Calculated properties

Formula  Symmetry  Method  Atomic volume [Å³ per atom]
AlGeTe3  P-31m  DFT-LDA  29